Simulation summary

According to DD-PBE0 on HSE06 geometries, Zr on Si's site next to interstitial H in alpha-quartz SiO2 [P3221] (charge 0, spin 1/2, about C1 symmetry, nucleus: O with 2 Si at 1.61 to 1.62 Å, 3.47 Å from the atom with the most spin) (remark: this charge is never the stable one) has an isotropic ¹⁷O hyperfine coupling a of -41.9 MHz, an axial ¹⁷O hyperfine coupling b (A∥ = a + 2b) of -2.05 MHz, a quadrupole coupling eQVzz/h of ¹⁷O of -5.60 MHz and a net spin on the atom (in its Voronoi cell) of 0.042 electrons.
At the PBEsol on HSE06 geometries level, Au on Hf's site in monoclinic HfO2 [P21/c] (charge 0, spin 1/2, about C1 symmetry, nucleus: O with 3 Hf at 2.07 to 2.15 Å, 2.7 Å from the atom with the most spin) (remark: this charge is never the stable one) shows an isotropic ¹⁷O hyperfine coupling a of -1.41 MHz, an axial ¹⁷O hyperfine coupling b (A∥ = a + 2b) of -4.84 MHz, a quadrupole coupling eQVzz/h of ¹⁷O of 0.99 MHz and a net spin on the atom (in its Voronoi cell) of 0.029 electrons.